Simulation summary

LAK on r²SCAN geometries run on am-InGaZnO4, O atom (bonded to 2 In, 1 Ga and 1 Zn; 2.74 Å from the defect) at an O vacancy (charge +2; the missing O was bonded to 2 In and 2 Ga; nearest metals In at 2.2 Å, Ga at 2.3 Å, Ga at 2.4 Å, In at 2.7 Å and Ga at 3.3 Å) (remark: such values missed their lab check; a learned potential made the glass) finished: ¹⁷O quadrupolar coupling constant C_Q = 1.22 MHz
r²SCAN+rVV10 run on cluster of 4 magnesium atoms on bare NiSi(010), Pnma setting with b the shortest axis, lowest-energy flat-lying configuration (remark: the thin slab distorts; the surface is metastable, as it has a lower form) finished: shortest Mg-Mg distance in the cluster = 3.22 Å, d_min to surface Ni = 2.45 Å, q_B(cluster) = 5.57 e, μ_spin(cluster), Hirshfeld = 0.0 μ_B, E_adh (vs. isolated cluster at its as-adsorbed geometry, positive if bound) = 9.51 eV
LC-ωPBE-D3(BJ)/SMD//B3LYP-D4 with no outer waters run on the aqueous equilibrium [VO(H2O)5]²⁺ + C2H4NO2⁻ ⇌ [VO(C2H4NO2)(H2O)3]⁺ + 2 H2O, ligand, in any protonation state: glycinate (remark: the same calculation in ωB97M-V/SMD missed its lab check; the method's mean absolute error on like measurements is 10.4 log units) finished: log10 of the stability constant at 25 °C = 20.8
PBEsol run on yttrium-doped HfO2 in the polar Pca2_1 phase, Y on 6.25% of cation sites with compensating V_O on 1.56% of O sites, biaxially strained (-2%) (111) film, single Hf30Y2O63 SQS, coherent polarization reversal through the tetragonal structure (remark: the same calculation in r2SCAN+rVV10 missed its lab check; real films switch at far lower fields) finished: intrinsic coercive field from the maximum slope of the switching path, forward = 11.7 MV/cm, E_c (intrinsic, max. path slope, backward) = 10.3 MV/cm
HISS run on (V_O + H) near the interface of β-Ga2O3(-201) with overlying amorphous Al2O3, 3.1 angstroms inside the Al2O3 (amorphous) from interface 1 (remark: one site in one model; one charge is only metastable; the passivant doesn't stay bonded at the defect; includes a wider rearrangement of the stack; its depth differs with its charge; the same calculation in HSE06 missed its lab check) finished: (+3/+2) trap energy level above the β-Ga2O3 valence band (E_T − E_V) = 5.70 eV
binary-encounter-Bethe (BEB) theory on G0W0 levels//ωB97X-D3(BJ) run on gaseous Nb(NtBu)Cl3, name: (tert-butylimido)trichloroniobium (remark: not checked against measurements) finished: electron-impact total ionization cross section (TICS) at 12 eV = 0.432 Å², electron-impact total ionization cross section (TICS) at 15 eV = 3.62 Å², electron-impact total ionization cross section (TICS) at 20 eV = 10.3 Å², electron-impact total ionization cross section (TICS) at 30 eV = 19.5 Å², electron-impact total ionization cross section (TICS) at 50 eV = 26.6 Å², electron-impact total ionization cross section (TICS) at 70 eV = 28.0 Å²
r2SCAN run on Ga-Zn-O in the amorphous phase (Ga:Zn at. ratio 1:2), Ga atom (bonded to 4 O; 3.55 Å from the defect) at an O vacancy holding two H (charge +2; as one H on metal and a hydroxyl; the missing O was bonded to 1 Ga and 3 Zn; nearest metals Zn at 1.7 Å, Zn at 2.0 Å, Zn at 2.9 Å, Ga at 3.0 Å and Zn at 3.1 Å) (remark: not checked against measurements; a learned potential made the glass; includes a lasting rearrangement of the glass; without the cell's charged background, about 0.2 eV higher per unit of positive charge; with the core hole its sign may differ) finished: Ga 1s XPS binding energy shift (initial-state approximation) referenced to the mean of all Ga sites in the defect-free film = 0.09 eV, initial-state Ga 1s core-level binding energy shift relative to the same atom in the defect-free structure = 0.02 eV
r2SCAN run on a-InGaZnO (In:Ga:Zn = 1:1:2), O atom (bonded to 2 In, 1 Ga and 1 Zn; 3.38 Å from the defect) at interstitial H (charge +1; as a hydroxyl; nearest metals Ga at 2.4 Å, Zn at 2.5 Å, Ga at 2.7 Å, Zn at 2.8 Å and In at 2.9 Å) (remark: not checked against measurements; a learned potential made the glass; without the cell's charged background, about 0.2 eV higher per unit of positive charge; with the core hole its sign may differ) finished: O 1s XPS binding energy shift (initial-state approximation) referenced to the mean of all O sites in the defect-free film = 0.38 eV, initial-state O 1s core-level binding energy shift relative to the same atom in the defect-free structure = 0.32 eV
HSE06 on r²SCAN geometries run on a-InGaZnO (In:Ga:Zn = 3:1:1), In atom (bonded to 6 O; to 5 O without the defect; 3.14 Å from the defect) at an O vacancy (charge +2; the missing O was bonded to 4 In; nearest metals In at 2.2 Å, In at 2.6 Å, In at 2.7 Å, In at 3.1 Å and In at 3.6 Å) (remark: such values missed their lab check, which had only other elements; a learned potential made the glass) finished: nuclear quadrupole interaction constant C_Q(¹¹⁵In) = -307 MHz
PBE0-D3(BJ)//ωB97X-D3(BJ) run on gas-phase dissociative ionization e⁻ + MoO2H(iPr-amd) → MoO2(iPr-amd)⁺ + H + 2 e⁻, iPr-amd: N,N'-diisopropylacetamidinato (remark: not checked against measurements) finished: thermochemical threshold E_th(0 K) = 9.36 eV
HSE06 run on As dangling bond (backed by two Ga and one In) with added OH near the interface of Al2O3 on In0.5Ga0.5As(110), interface 1 (upper (110) face of In0.5Ga0.5As under Al2O3), 0.6 Å into In0.5Ga0.5As (remark: one site in one model; the passivant also bonds to other atoms) finished: spin-only total magnetic moment of the supercell, charge state 0 = 0.00 μ_B
HSE06 ΔSCF on r²SCAN geometries run on tetragonal TiSrO3 [I4/mcm], substitutional gold on the titanium site, charge -1, atom: O with 1 Ti at 1.95 Å, 1 Au at 2.01 Å and 4 Sr at 2.59 to 2.98 Å, 2.0 Å from the defect (remark: such values missed their lab check) finished: O 1s BE shift referenced to the same crystallographic site in the pristine host = 0.33 eV, ΔE_B(O 1s) relative to the perfect-crystal O site average = 0.33 eV